Computed values

formula; symmetry; system; method; remark; result
In2TeS2; Cmc2_1, No. 36; -; r2SCAN+rVV10, without spin-orbit coupling, at 300 K; -; "density-of-states mass of the electrons 0.21 mₑ; density-of-states mass of the holes 4.55 mₑ"
ZrPd6Bi; Fm-3m, No. 225; -; DFT (r2SCAN); -; theoretical band gap 0.00 eV
VMoO2; R-3m, No. 166; -; DFT (r2SCAN); -; net moment 0.00 μB per atom
HfZnGe2(111) surface; P4/nmm, No. 129; -; DFT (r2SCAN); -; surface energy 1.12 J/m²
MnNi6Zn(101) surface; P4/mmm, No. 123; -; DFT (r2SCAN); -; surface energy 2.30 J/m²
SrAg2GeS4; I-42m, No. 121; -; DD-r2SCANH with spin-orbit coupling; -; excess of the least direct gap over the band gap by DD-r2SCANH 0.48 eV
CoPt4; I4/mmm, No. 139; -; DFT (r2SCAN); -; "largest atomic moment 2.27 μB; magnetisation 0.54 T; size of the spin polarisation at Fermi level 38 %; lead of parallel spins over the best other order 7 meV per magnetic atom"
Hf7ZrO16; P1, No. 1; -; DFT (r2SCAN); -; theoretical band gap 4.77 eV
TmFe3Si2; P6/mmm, No. 191; -; DFT (r2SCAN); -; mean energy of a set of vacancies 2.46 eV
TiNb3O6; R-3, No. 148; -; r2SCAN+rVV10; -; "density 5.41 g/cm³; energy above competing phases -46 meV/atom; cohesive energy 7.05 eV/atom"
Cu2ZnSnSe2S2; Fmm2, No. 42; interstitial C atom (C_i); the study of a defect (r2SCAN, against HSE06's band edges); -; "defect's formation energy in mid-gap, under the growth that favours it 3.95 eV; interstitial's formation energy in mid-gap, from its element 3.95 eV"
perovskite SrIrO3; -; -; DFT (PBEsol); -; "density 9.00 g/cm³; energy above competing phases 50 meV/atom; states at Fermi level 0.74 per eV per atom"
Hf2Sn; I4/mcm, No. 140; -; DFT (r2SCAN); with spin-orbit coupling; energy above competing phases 51 meV/atom
V3N2; R-3c, No. 167; -; r2SCAN+rVV10; -; energy of formation -1.21 eV per atom
Ir2GaB2; I4/mmm, No. 139; -; DFT (r2SCAN); -; "density 13.83 g/cm³; cohesive energy 6.21 eV/atom; states at Fermi level 0.344 per eV per atom"
La3BiO6; Ibca, No. 73; -; DFT (r2SCAN); -; volume 18.1 Å³ per atom